First-principles data

According to DFT-r2SCAN, a substitutional aluminum impurity at the silicon site in Ti4Si2CN (space group #164) (site fraction 1/8) has an a-axis lattice constant of 3.009 angstrom, a c lattice constant of 12.90 angstrom, a mean dopant–neighbour distance over the 12 closest atoms of 2.868 angstrom and a relative variation of the volume per atom of 0.749 %.
According to DFT-PBEsol, Cu substituting for Mg in MgGd3O (space group R-3m) (1 in 6) has an a-axis lattice constant of 6.773 angstrom, a c lattice constant of 8.315 angstrom, a mean dopant–neighbour distance over the 12 closest atoms of 3.354 angstrom and a relative variation of the volume per atom of -1.418 %.
According to DFT-r2SCAN, Ca2RhPt3Sn4 (space group #115) has an a-axis lattice constant of 4.429 angstrom and a c lattice constant of 11.14 angstrom.
At the DFT-r2SCAN level, As substituting for S in CoPS (space group P213) (1 in 8) shows an a-axis lattice constant of 5.427 angstrom, a mean dopant–neighbour distance over the 4 closest atoms of 2.304 angstrom and a relative variation of the volume per atom of 1.222 %.
At the DFT-r2SCAN level, Ti substituting for Mn (5-fold site) in Mn3N2 (space group P4/mmm) (1 in 24) shows an a-axis lattice constant of 2.964 angstrom, a c lattice constant of 12.07 angstrom, a mean dopant–neighbour distance over the 5 closest atoms of 2.065 angstrom and a relative variation of the volume per atom of 0.605 %.
At the DFT-r2SCAN level, a substitutional iron impurity at the iridium site in SrCa2LaIr (space group #10) (site fraction 1/6) shows an a-axis lattice constant of 5.519 angstrom, a b of 5.826 angstrom, a c lattice constant of 5.821 angstrom, a mean dopant–neighbour distance over the 6 closest atoms of 2.938 angstrom and a relative variation of the volume per atom of 1.059 %.
According to DFT-r2SCAN, Ti2NbB4 (space group #71) has an a-axis lattice constant of 3.062 angstrom, a b of 3.285 angstrom and a c lattice constant of 13.82 angstrom.
At the DFT-r2SCAN level, a substitutional silicon impurity at the tin site in inverse perovskite Ca3SnO (site fraction 1/8) shows an a-axis lattice constant of 4.804 angstrom, a mean dopant–neighbour distance over the 12 closest atoms of 3.363 angstrom and a relative variation of the volume per atom of -0.921 %.